Computed values

r2SCAN meta-GGA gives Mn2Si (No. 62) a net spin moment of 1.82 Bohr magnetons per atom.
r2SCAN meta-GGA predicts that NbMoN (No. 129) has a computed energy band gap of 0.00 eV.
the study of a defect (r²SCAN, against HSE06's band edges) gives Pd on Sc's site in Sc4Hf3O12 (P-1) a defect formation enthalpy at mid-gap E_F under the growth conditions most favourable to the defect of 1.09 eV.
HSE06 hybrid DFT predicts that In3(PO4)2 (No. 220) has a computed energy band gap of 4.56 eV.